With r²SCAN+rVV10, we obtain for pivalic acid adsorbed on bare ruthenium(0001) (1.01 nm² cell) a molecular adsorption energy (negative if bound) of -1.27 eV.

With ωB97M-V//r²SCAN+rVV10, we obtain for (2,4-dimethylpentadienyl)(ethylcyclopentadienyl)ruthenium adsorbed on a full inhibitor layer of bis(dimethylamino)dimethylsilane (bound by SiMe2(NMe2)2 + H* → SiC4H12N* + C2H7N; 2.1 per nm²) on a-SiO2 slab with 4.1 surface OH per nm² (1.45 nm² cell) (remark: not checked against measurements; one patch of a glass that a learned potential made; the slab has a lower form) a molecular adsorption energy (negative if bound) of -0.92 eV.

With RPBE//r²SCAN+rVV10, we obtain for octylphosphonic acid adsorbed on bare tungsten(110) (1.48 nm² cell) (remark: not checked against measurements; crowded by its periodic images) a molecular adsorption energy (negative if bound) of -0.12 eV.

With rev-vdW-DF2//r²SCAN+rVV10, we obtain for methoxo(methyl)bis(methylcyclopentadienyl)hafnium adsorbed on a full inhibitor layer of bis(dimethylamino)dimethylsilane (bound by SiMe2(NMe2)2 + H* → SiC4H12N* + C2H7N; 1.7 per nm²) on amorphous HfO2 with 6.7 OH per nm² (1.19 nm² cell) (remark: not checked against measurements; one patch of a glass that a learned potential made) a molecular adsorption energy (negative if bound) of -0.57 eV.